Computed values

gaseous CuCp(N2), name: (cyclopentadienyl)(dinitrogen)copper
functional: ωB97M-V//ωB97X-D3(BJ)
C 2p share of the orbital emptied by vertical ionization: 80 %
Cu 3d share of the orbital emptied by vertical ionization: 15 %
root-mean-square radius of the orbital emptied by vertical ionization: 1.9 Å

gaseous SiMe2(OH)2, name: dihydroxydimethylsilane
functional: ωB97M-V//ωB97X-D3(BJ)
C 2p share of the orbital emptied by vertical ionization: 55 %
O 2p share of the orbital emptied by vertical ionization: 25 %
Si 3p share of the orbital emptied by vertical ionization: 7 %
H 1s share of the orbital emptied by vertical ionization: 6 %
root-mean-square radius of the orbital emptied by vertical ionization: 1.9 Å